r²SCAN predicts that cubic antiperovskite Ni3GaN has a V/N of 10.5 Å3/atom.
r²SCAN gives GeMo2O6 in P4_2/mnm a magnetization M of 0.00 μB per atom.
r2SCAN+rVV10 predicts that Cs3Zn2InBi3 in Pmmn has a ρ of 6.34 g/cm3, an E_hull (compound itself excluded from the hull) of 34 meV atom⁻¹, a cohesive energy of the solid of 2.15 eV/atom and a DOS at E_F of 0.13 per eV per atom.
r2SCAN0 gives Sr15AcBiHf15O48 in P1 a ΔE_f of -3.60 eV/atom.
the study of adsorption in HSE06 (starting from r2SCAN's structures) predicts that the (001) surface of Fe2Mo3O12 in P21/c has a HSE06 adsorption energy of OH of 2.48 eV.
HSE06 gives gallium monoarsenide in P4_2/mnm a calculated band gap E_g of 1.34 eV. Experimentally, GaAs (zincblende, F-43m) has a band gap of 1.42 eV (298 K).
r²SCAN gives Zr3Nb2Ga3C in P63/mcm a V/N of 17.0 Å3/atom.
G₀W₀@HSE06 with spin-orbit coupling predicts that Ag2GeTeO6 in R3 (start: HSE06) has a calculated band gap E_g of 2.78 eV.
r²SCAN predicts that ordered Sr0.2Ca0.8O in I4/m has a modulus of rigidity of 75 GPa and an elastic modulus (E) of 185 GPa.
r2SCAN+U gives Ac2CoHfO6 in P2_1/c a modulus of rigidity of 66 GPa and an elastic modulus (E) of 172 GPa.
r²SCAN predicts that the (0001) face of Ni4As3P2 in P-6m2 (remark: on (0001), next to P) has a r2SCAN dissociative adsorption energy of H2S (adjacent fragments) of -1.28 eV.
the study of a defect (r2SCAN, against HSE06's band edges) predicts that a H interstitial defect in wurtzite aluminium arsenide has an E_form (mid-gap Fermi level, growth conditions favoring the defect) of 1.91 eV.
HSE06 predicts that ordered Rb0.5Na0.5DyO2 in P6_3mc (remark: 4f levels left out) has a calculated lowest direct bandgap of 5.27 eV and a calculated E_g^SOC of 5.23 eV.
r²SCAN gives ScSiS3 in C2/m a magnetization M of 0.00 μB per atom.
r²SCAN gives the (110) face of Ba4Sr4Zn4TaW3O24 in P-43m a surface energy γ of 1.01 J/m^2.
HSE06 gives TlYW2O8 in C2/c a calculated lowest direct bandgap of 4.16 eV and a calculated E_g^SOC of 4.02 eV.
r2SCAN+rVV10 predicts that Mo2Zn2C in P-3m1 has a bulk modulus B_0 of 157 GPa.
r²SCAN gives Sc3WRu4 in P4/mmm a ΔE_f of -0.54 eV/atom.
r²SCAN gives the (0001) surface of Pt7IrO15F in P32 a surface energy γ of 1.33 J/m^2.
r2SCAN+rVV10 gives the (001) face of CsAgTe in P4/nmm a VBM depth below vacuum (semi-local functional) of 1.79 eV and an electron affinity E_ea calculated with a semilocal XC functional of 0.56 eV.
r²SCAN gives PtAs2 in Pa-3 (elements: metals) an energy cost of the most favourable interchange of two atoms of different species of 4.41 eV.
r²SCAN predicts that YCo3O6 in C2/m has a modulus of rigidity of 95 GPa and an elastic modulus (E) of 240 GPa.
r²SCAN gives Ti2CO in Fd-3m a ρ of 5.14 g/cm3, an E_hull (compound itself excluded from the hull) of -11 meV atom⁻¹, a cohesive energy of the solid of 6.91 eV/atom and a DOS at E_F of 0.34 per eV per atom.
r2SCAN+rVV10 gives KSi2 in P-3m1 a ΔE_f of -0.02 eV/atom.
r²SCAN predicts that LaAc2V2N6 in I4/mmm has a bulk modulus B_0 of 152 GPa.
HSE06 gives Ga8P8H3Cl3 in C2/m a calculated lowest direct bandgap of 2.50 eV and a calculated E_g^SOC of 2.34 eV.
r²SCAN gives W2IrN in P-6m2 a bulk modulus B_0 of 381 GPa.
HSE06 predicts that K14Pb17O24 in P1 has a calculated band gap E_g of 2.24 eV.
a hydrogen-like model (on r2SCAN+rVV10's band mass) predicts that Cl on S's site in MgCdS2 in I-42d (remark: a hydrogen-like estimate) has a HSE06 ionization energy of the deepest defect level, measured from the nearer band edge of 0.06 eV and an ionisation energy of the Cl donor (E_CBM − E_D) from HSE06 of 0.06 eV.
r²SCAN gives NbSn2 in Fddd a ΔE_f of -0.11 eV/atom.
HSE06 predicts that MgZnGaS3Cl in P2_1/m has a V/N of 22.4 Å3/atom.
r²SCAN predicts that the (011) surface of Y2CoRuGa2 in Pmc21 (remark: on the first side of (011), next to Co, Ga and Y) has a kinetic barrier to dissociation of surface-bound N2 with the r2SCAN meta-GGA of 0.96 eV, an E_TS for N2 dissociation in r2SCAN of -0.58 eV and a r2SCAN dissociative adsorption energy of N2 (adjacent fragments) of -2.23 eV.